| compound | symmetry | system | theory | remark | formation enthalpy [eV] |
|---|---|---|---|---|---|
| rhombohedral CaIn2PbCl6 | No. 146 | Xe_{i}^{×}, 30-atom supercell, elemental reference states | HSE06 | doubtful: it includes the strain energy of another functional's geometry | 0.94 |
| cubic Pt7Ni | No. 225 | B_{i}^{×}, 32-atom supercell, elemental reference states | PBEsol | - | -0.13 |
| Mg3AlB8 | P6/mmm | neutral Al vacancy, 48-atom cell, from the pure elements | r2SCAN | - | 2.17 |
| trigonal Ti5MoC4Si2 | No. 156 | Va_{Si}^{×} (next to 6 Ti), 48-atom supercell, elemental reference states | SevenNet-l3i5 (machine-learned potential) | - | 2.27 |
| orthorhombic Ta3W2N5 | No. 38 | Ta_{W}^{×} (site 1 of 2), 50-atom supercell, elemental reference states | PET-OMat-S (machine-learned potential) | - | -1.94 |
| rhombohedral Zr2VAl3 | No. 166 | Va_{Al}^{×}, 24-atom supercell, elemental reference states | LDA | - | 2.74 |
| Mg2Cd4S3Se3 | P3m1 | neutral Se vacancy (next to 1 Cd and 3 Mg), 48-atom cell, from the pure elements | r2SCAN | - | 3.85 |
| orthorhombic BiSF | No. 62 | H_{i}^{×}, 24-atom supercell, elemental reference states | HSE06+D3(BJ) | doubtful: it includes the strain energy of another functional's geometry | 1.61 |
| orthorhombic Ti2AgCuAl2 | No. 38 | Ag_{Ti}^{×} (next to 3 Ag, 5 Al, 4 Cu and 4 Ti), 36-atom supercell, elemental reference states | PET-OMat-S (machine-learned potential) | - | 0.46 |
| tetragonal SrRuAgP | No. 129 | Va_{Ru}^{×}, 32-atom supercell, elemental reference states | HSE06 | doubtful: it includes the strain energy of another functional's geometry | 2.53 |
| Cu3PS4 | P-43m | neutral P-on-Cu antisite, 32-atom cell, from the pure elements | PBEsol | - | 1.75 |
| tetragonal Cs2MnF2Cl4 | No. 139 | Va_{F}^{×}, 36-atom supercell, elemental reference states | HSE06 | doubtful: it includes the strain energy of another functional's geometry | 2.18 |